First-principles data

Formula	Symmetry	Method	Result
Cu2SnSe2S	Cc, No. 9	HISS	computed band gap by HISS 0.61 eV; computed excess of the least direct gap over the band gap by HISS 0.00 eV
SnSiTe3	P-31m	HISS	computed band gap by HISS 0.00 eV
stannite Cu2BeSnSe4	I-42m, No. 121	HISS	computed band gap by HISS 0.98 eV; computed excess of the least direct gap over the band gap by HISS 0.00 eV